Simulation summary

r2SCAN+rVV10 predicts that AuCs5Br4 (I4/mmm) has a mean on-site force constant Φii of Cs of 26 N/m, a mean on-site force constant Φii of Au of 18 N/m and a mean on-site force constant Φii of Br of 25 N/m. r2SCAN+rVV10 predicts that ytterbium(II) bromide (YbBr2) (Pbca) has a mean on-site force constant Φii of Yb of 70 N/m and a mean on-site force constant Φii of Br of 59 N/m. r2SCAN predicts that La3Si6N11 (P4bm) has a mean on-site force constant Φii of La of 191 N/m, a mean on-site force constant Φii of Si of 557 N/m and a mean on-site force constant Φii of N of 356 N/m. r2SCAN+U gives MnCuAg2O4 (P2/m) a mean on-site force constant Φii of Ag of 136 N/m, a mean on-site force constant Φii of Cu of 202 N/m, a mean on-site force constant Φii of Mn of 416 N/m and a mean on-site force constant Φii of O of 212 N/m.